Calculated properties

| compound | symmetry | functional | remark | result |
|---|---|---|---|---|
| orthorhombic PbHgSe | Cmme, no. 67 | r2SCAN+rVV10 | - | second-largest principal plasma energy ħω_p as a fraction of the largest 0.93; solar absorptivity of a planar surface 54 %; T_vis (daylight, 200 nm thick film) 0.00 %; localised surface plasmon Q factor (−ε1/ε2) for 555 nm light 0.00; R at 555 nm 48 %; ΔR between polarizations at 555 nm 8 points |
| CdSnSbAs | Cc | r2SCAN+rVV10 | only rough, in a semimetal | second-largest principal plasma energy ħω_p as a fraction of the largest 0.73 |
| δ-NbN | - | r2SCAN | - | second-largest principal plasma energy ħω_p as a fraction of the largest 1; solar absorptivity of a planar surface 10 %; T_vis (daylight, 10 nm thick film) 33 %; localised surface plasmon Q factor (−ε1/ε2) for 633 nm light 3.59; R at 633 nm 90 %; ΔR between polarizations at 633 nm 0 points |
| LaZnSn | P63/mmc | r2SCAN | - | second-largest principal plasma energy ħω_p as a fraction of the largest 1; solar absorptivity of a planar surface 47 %; T_vis (daylight, 10 nm thick film) 23 %; localised surface plasmon Q factor (−ε1/ε2) for 250 nm light 0.326; R at 250 nm 50 %; ΔR between polarizations at 250 nm 11 points |
| hexagonal Ti5Sn3 | P63/mcm, no. 193 | r2SCAN+rVV10 | - | second-largest principal plasma energy ħω_p as a fraction of the largest 0.65; solar absorptivity of a planar surface 46 %; T_vis (daylight, 10 nm thick film) 30 %; localised surface plasmon Q factor (−ε1/ε2) for 633 nm light 0.12; R at 633 nm 54 %; ΔR between polarizations at 633 nm 10 points |
| tetragonal Y4CBi2 | I4/mmm, no. 139 | r2SCAN+rVV10 | - | second-largest principal plasma energy ħω_p as a fraction of the largest 1; solar absorptivity of a planar surface 57 %; T_vis (daylight, 10 nm thick film) 48 %; localised surface plasmon Q factor (−ε1/ε2) for 633 nm light 0.00; R at 633 nm 26 %; ΔR between polarizations at 633 nm 10 points |
| tetragonal Pd5SnSe2 | I4/mmm, no. 139 | r2SCAN+rVV10 | - | second-largest principal plasma energy ħω_p as a fraction of the largest 1; solar absorptivity of a planar surface 41 %; T_vis (daylight, 10 nm thick film) 18 %; localised surface plasmon Q factor (−ε1/ε2) for 633 nm light 0.00; R at 633 nm 58 %; ΔR between polarizations at 633 nm 5 points |
| orthorhombic ScRhGe | Pnma, no. 62 | r2SCAN | - | second-largest principal plasma energy ħω_p as a fraction of the largest 0.88; solar absorptivity of a planar surface 49 %; T_vis (daylight, 10 nm thick film) 24 %; localised surface plasmon Q factor (−ε1/ε2) for 633 nm light 0.00; R at 633 nm 45 %; ΔR between polarizations at 633 nm 4 points |
| MAX-phase Hf2SnN | - | r2SCAN | - | second-largest principal plasma energy ħω_p as a fraction of the largest 1; solar absorptivity of a planar surface 38 %; T_vis (daylight, 10 nm thick film) 21 %; localised surface plasmon Q factor (−ε1/ε2) for 633 nm light 0.00; R at 633 nm 50 %; ΔR between polarizations at 633 nm 1 points |
| orthorhombic Nd3Cu4Sn4 | Immm, no. 71 | r2SCAN | - | second-largest principal plasma energy ħω_p as a fraction of the largest 0.75; solar absorptivity of a planar surface 50 %; T_vis (daylight, 200 nm thick film) 0.00 %; localised surface plasmon Q factor (−ε1/ε2) for 555 nm light 0.00; R at 555 nm 48 %; ΔR between polarizations at 555 nm 4 points |
| orthorhombic Y4Ni3Al | Pmm2, no. 25 | r2SCAN | - | second-largest principal plasma energy ħω_p as a fraction of the largest 0.82; solar absorptivity of a planar surface 39 %; T_vis (daylight, 10 nm thick film) 28 %; localised surface plasmon Q factor (−ε1/ε2) for 633 nm light 0.36; R at 633 nm 59 %; ΔR between polarizations at 633 nm 2 points |
| Mg5Cd6 | Cmmm | r2SCAN | - | second-largest principal plasma energy ħω_p as a fraction of the largest 0.98; solar absorptivity of a planar surface 16 %; T_vis (daylight, 10 nm thick film) 16.3 %; localised surface plasmon Q factor (−ε1/ε2) for 555 nm light 1.97; R at 555 nm 85 %; ΔR between polarizations at 555 nm 2 points |
| tetragonal TiHg | P4/mmm, no. 123 | r2SCAN | - | second-largest principal plasma energy ħω_p as a fraction of the largest 1; solar absorptivity of a planar surface 47 %; T_vis (daylight, 10 nm thick film) 26 %; localised surface plasmon Q factor (−ε1/ε2) for 300 nm light 0.00; R at 300 nm 36 %; ΔR between polarizations at 300 nm 12 points |
| tetragonal Ti2MoPd | P4/mmm, no. 123 | r2SCAN | - | second-largest principal plasma energy ħω_p as a fraction of the largest 1; solar absorptivity of a planar surface 38 %; T_vis (daylight, 200 nm thick film) 0.00 %; localised surface plasmon Q factor (−ε1/ε2) for 555 nm light 0.18; R at 555 nm 63 %; ΔR between polarizations at 555 nm 6 points |
| Bi3PS2 | C2/c | r2SCAN+rVV10 | - | second-largest principal plasma energy ħω_p as a fraction of the largest 0.78; solar absorptivity of a planar surface 37 %; T_vis (daylight, 200 nm thick film) 0.00 %; localised surface plasmon Q factor (−ε1/ε2) for 555 nm light 0.00; R at 555 nm 59 %; ΔR between polarizations at 555 nm 5 points |
| orthorhombic Ba2Bi3 | Immm, no. 71 | r2SCAN | - | second-largest principal plasma energy ħω_p as a fraction of the largest 0.50; solar absorptivity of a planar surface 52 %; T_vis (daylight, 200 nm thick film) 0.00 %; localised surface plasmon Q factor (−ε1/ε2) for 555 nm light 0.00; R at 555 nm 51 %; ΔR between polarizations at 555 nm 29 points |
| tetragonal MgPd6Tl | I4mm, no. 107 | r2SCAN | - | second-largest principal plasma energy ħω_p as a fraction of the largest 1; solar absorptivity of a planar surface 35 %; T_vis (daylight, 10 nm thick film) 23 %; localised surface plasmon Q factor (−ε1/ε2) for 633 nm light 0.38; R at 633 nm 62 %; ΔR between polarizations at 633 nm 1 points |
| orthorhombic Ni8AlSi2 | Immm, no. 71 | r2SCAN | - | second-largest principal plasma energy ħω_p as a fraction of the largest 0.70; solar absorptivity of a planar surface 35 %; T_vis (daylight, 200 nm thick film) 0.00 %; localised surface plasmon Q factor (−ε1/ε2) for 555 nm light 0.67; R at 555 nm 64 %; ΔR between polarizations at 555 nm 5 points |
| Ta4GeB | P4/mcc | r2SCAN | - | second-largest principal plasma energy ħω_p as a fraction of the largest 0.61; solar absorptivity of a planar surface 45 %; T_vis (daylight, 10 nm thick film) 19 %; localised surface plasmon Q factor (−ε1/ε2) for 633 nm light 0.00; R at 633 nm 54 %; ΔR between polarizations at 633 nm 1 points |
| In3Se4 | R-3m | r2SCAN+rVV10 | - | second-largest principal plasma energy ħω_p as a fraction of the largest 1; solar absorptivity of a planar surface 62 %; T_vis (daylight, 10 nm thick film) 60 %; localised surface plasmon Q factor (−ε1/ε2) for 633 nm light 0.00; R at 633 nm 25 %; ΔR between polarizations at 633 nm 5 points |
| orthorhombic Co5Ni3 | Cmmm, no. 65 | r2SCAN | - | second-largest principal plasma energy ħω_p as a fraction of the largest 0.99; solar absorptivity of a planar surface 29 %; T_vis (daylight, 10 nm thick film) 20 %; localised surface plasmon Q factor (−ε1/ε2) for 633 nm light 0.46; R at 633 nm 64 %; ΔR between polarizations at 633 nm 1 points |
| tetragonal BaLa2O2 | I4/mmm, no. 139 | r2SCAN | only rough, in a semimetal | second-largest principal plasma energy ħω_p as a fraction of the largest 0.96 |
| Mo12NiSi3 | Fm-3 | r2SCAN | - | second-largest principal plasma energy ħω_p as a fraction of the largest 1; solar absorptivity of a planar surface 35 %; T_vis (daylight, 200 nm thick film) 0.00 %; localised surface plasmon Q factor (−ε1/ε2) for 555 nm light 0.03; R at 555 nm 62 %; ΔR between polarizations at 555 nm 0 points |
| LaCo2B2 | I4/mmm | r2SCAN | - | second-largest principal plasma energy ħω_p as a fraction of the largest 0.83; solar absorptivity of a planar surface 49 %; T_vis (daylight, 10 nm thick film) 30 %; localised surface plasmon Q factor (−ε1/ε2) for 633 nm light 0.00; R at 633 nm 50 %; ΔR between polarizations at 633 nm 5 points |